At the HSE06 with r²SCAN's spin-orbit shift level, an InOBr/Bi2Te2Se van der Waals heterostructure shows a theoretical band gap Eg of the top layer of 3.65 eV.
At the HSE06 with r²SCAN's spin-orbit shift level, a MoSTe/GeBi2Te4 van der Waals heterostructure (remark: unreliable, as it has next to no gap) shows a theoretical band gap Eg of the top layer of 1.49 eV.
According to HSE06 with r²SCAN's spin-orbit shift, an InSe/GeBi2Te4 van der Waals heterostructure has a theoretical band gap Eg of the top layer of 2.39 eV.
At the HSE06 with r²SCAN's spin-orbit shift level, YOBr on Bi2Te3 shows a theoretical band gap Eg of the top layer of 5.89 eV.
At the HSE06 with r²SCAN's spin-orbit shift level, a HfNI/Bi2Te3 van der Waals heterostructure shows a theoretical band gap Eg of the top layer of 1.37 eV.
According to HSE06 with r²SCAN's spin-orbit shift, a MgCl2/Bi2Te3 van der Waals heterostructure has a theoretical band gap Eg of the top layer of 7.44 eV.
According to HSE06 with r²SCAN's spin-orbit shift, a SnSe/GeBi2Te4 van der Waals heterostructure (remark: unreliable, as it has next to no gap) has a theoretical band gap Eg of the top layer of 1.51 eV.
At the HSE06 with r²SCAN's spin-orbit shift level, a SnS/PbBi2Te4 van der Waals heterostructure shows a theoretical band gap Eg of the top layer of 2.13 eV.
At the HSE06 with r²SCAN's spin-orbit shift level, a BiClTe/Bi2Te3 van der Waals heterostructure shows a theoretical band gap Eg of the top layer of 1.54 eV.
At the HSE06 with r²SCAN's spin-orbit shift level, a CdI2/Bi2Te3 van der Waals heterostructure shows a theoretical band gap Eg of the top layer of 3.12 eV.